| Crystal | Symmetry | System | Functional | Remark | Phonon-scattering resonance frequency f_res [THz] |
|---|---|---|---|---|---|
| 4H-silicon carbide | P63mc, No. 186 | Ge on the C site (Ge_C), 4H structure, defect on C_h with net charge +2 and 2 unpaired electrons | r2SCAN + T-matrix | not checked against measurements; the defect's scattering is probably a little low; a weak resonance can come from the cell's size; leaves out scattering by the defect's spin or reorientation; rough, as its electronic state depends on the k-points; the force constants are rough; sensitive to a small gap between the defect's levels | 4.6 |